DFT results

Formula	Space group	System	Functional	Result
AgCu2Ga	F-43m	-	DFT (PBEsol)	density of states within about 0.2 eV of the Fermi energy 0.268 states/eV per atom; Fermi velocity averaged over the Fermi surface 12.07 10⁵ m/s
Heusler MnPd₂Ge	-	+3% (001) biaxial strain	TPSS	density of states within about 0.2 eV of the Fermi energy 0.563 states/eV per atom; Fermi velocity averaged over the Fermi surface 4.965 10⁵ m/s; spin polarisation in the vicinity of the Fermi level -18.94 %; largest local spin magnetic moment μ_spin 3.760 μ_B
trigonal ZrTa₂C₃	No. 164	-	r2SCAN meta-GGA	density of states within about 0.2 eV of the Fermi energy 0.267 states/eV per atom
orthorhombic RuRhCo	No. 44	-	DFT (PBE)	density of states within about 0.2 eV of the Fermi energy 1.242 states/eV per atom; Fermi velocity averaged over the Fermi surface 3.391 10⁵ m/s; spin polarisation in the vicinity of the Fermi level -18.74 %; largest local spin magnetic moment μ_spin 0.970 μ_B
monoclinic NaLiSn₄As₄	No. 10	+1.6% (001) biaxial strain	DFT (PBE)	density of states within about 0.2 eV of the Fermi energy 0.346 states/eV per atom; energy relative to the unstrained structure 3.078 meV per atom; average in-plane stress (tensile positive) 1.251 GPa
hexagonal WPCl	No. 187	external pressure of 0.5 GPa	PBE+D3(BJ)	density of states within about 0.2 eV of the Fermi energy 0.638 states/eV per atom
trigonal WMoC	No. 156	-	WC	density of states within about 0.2 eV of the Fermi energy 0.464 states/eV per atom; Fermi velocity averaged over the Fermi surface 6.583 10⁵ m/s
TaSi4C3Ge2	P3m1	at 1 GPa	DFT (PBEsol)	density of states within about 0.2 eV of the Fermi energy 0.304 states/eV per atom
tetragonal Hf₄CN₂	No. 119	uniaxial strain ε = -1.5% along [110]	DFT (PBE)	density of states within about 0.2 eV of the Fermi energy 0.563 states/eV per atom; energy relative to the unstrained structure 2.549 meV per atom; σ (uniaxial, tension positive) -3.954 GPa
orthorhombic ScB₃N₄	No. 44	-	DFT-LDA	density of states within about 0.2 eV of the Fermi energy 0.193 states/eV per atom
rhombohedral CuAlCr₂Se₆	No. 146	-	LAK	density of states within about 0.2 eV of the Fermi energy 0.437 states/eV per atom; spin polarisation in the vicinity of the Fermi level 48.02 %; largest local spin magnetic moment μ_spin 2.990 μ_B
trigonal copper thiogallate	No. 156	+2% (0001) biaxial strain	DFT (PBEsol)	density of states within about 0.2 eV of the Fermi energy 0.142 states/eV per atom; energy relative to the unstrained structure 6.704 meV per atom; average in-plane stress (tensile positive) 2.869 GPa
monoclinic tungsten diphosphide	-	uniaxial strain ε = +2.4% along [001]	DFT (PBEsol)	density of states within about 0.2 eV of the Fermi energy 0.258 states/eV per atom
cubic Ta₃Sn	No. 223	-	DFT (PBEsol)	density of states within about 0.2 eV of the Fermi energy 1.129 states/eV per atom
trigonal Mo₂Ru₃	No. 164	-	SCAN	density of states within about 0.2 eV of the Fermi energy 0.914 states/eV per atom
trigonal InBNSb	No. 156	-1.2% (0001) biaxial strain	DFT (PBEsol)	density of states within about 0.2 eV of the Fermi energy 0.134 states/eV per atom; energy relative to the unstrained structure 3.733 meV per atom; average in-plane stress (tensile positive) -2.887 GPa
SnSeTe	P63mc	-	vdW-DF-C09	density of states within about 0.2 eV of the Fermi energy 0.623 states/eV per atom
trigonal InHgB₂C₂	No. 164	-	rVV10	density of states within about 0.2 eV of the Fermi energy 0.334 states/eV per atom
hexagonal TaNbP₂	No. 187	-	DFT (PBE)	density of states within about 0.2 eV of the Fermi energy 0.609 states/eV per atom; Fermi velocity averaged over the Fermi surface 3.470 10⁵ m/s
RhCo2Pt3	P4/mmm	-	DFT (PBE)	density of states within about 0.2 eV of the Fermi energy 1.339 states/eV per atom; spin polarisation in the vicinity of the Fermi level -17.47 %; largest local spin magnetic moment μ_spin 1.977 μ_B
CuInO2	P4mm	-	PBE+D3(BJ)	density of states within about 0.2 eV of the Fermi energy 0.301 states/eV per atom; Fermi velocity averaged over the Fermi surface 5.561 10⁵ m/s
tetragonal tungsten(IV) selenide	No. 136	-	DFT (PBEsol)	density of states within about 0.2 eV of the Fermi energy 0.616 states/eV per atom
trigonal TaWMoC₃	No. 156	-	r2SCAN meta-GGA	density of states within about 0.2 eV of the Fermi energy 0.419 states/eV per atom
hexagonal HfWN₂	No. 187	+2.4% (0001) biaxial strain	PW91	density of states within about 0.2 eV of the Fermi energy 0.393 states/eV per atom; Fermi velocity averaged over the Fermi surface 2.969 10⁵ m/s
MoSnS₄	-	free-standing 2D crystal	DFT (PBE)	density of states within about 0.2 eV of the Fermi energy 0.395 states/eV per atom
monoclinic Ti₂SiGe	No. 12	-2.4% (010) biaxial strain	DFT (PBE)	density of states within about 0.2 eV of the Fermi energy 0.508 states/eV per atom; energy relative to the unstrained structure 11.11 meV per atom; average in-plane stress (tensile positive) -4.928 GPa
rock salt scandium(III) nitride	-	-	DFT (PBEsol)	density of states within about 0.2 eV of the Fermi energy 0.030 states/eV per atom
trigonal tin monophosphide	No. 164	-	DFT (PBEsol)	density of states within about 0.2 eV of the Fermi energy 0.226 states/eV per atom; Fermi velocity averaged over the Fermi surface 4.945 10⁵ m/s; total energy with respect to the I4mm structure 63.91 meV per atom
tetragonal PbZnSTe	No. 123	-	DFT (PBEsol)	density of states within about 0.2 eV of the Fermi energy 0.339 states/eV per atom; Fermi velocity averaged over the Fermi surface 5.633 10⁵ m/s
hexagonal close-packed yttrium	-	external pressure of 4 GPa	DFT (PBE)	density of states within about 0.2 eV of the Fermi energy 1.915 states/eV per atom; Fermi velocity averaged over the Fermi surface 2.601 10⁵ m/s; unscreened plasma energy averaged over polarisation directions 4.317 eV; free-carrier plasma energy in the ab plane 3.643 eV; bare c-axis plasma frequency ωp,c 5.418 eV; ρ × λ (directional average) 9.238 10⁻¹⁶ Ω m²
B2 rhodium aluminide	No. 221	-	AM05	density of states within about 0.2 eV of the Fermi energy 0.265 states/eV per atom; Fermi velocity averaged over the Fermi surface 5.718 10⁵ m/s
tetragonal ScP₂S₄Cl	No. 123	-	DFT-LDA	density of states within about 0.2 eV of the Fermi energy 0.290 states/eV per atom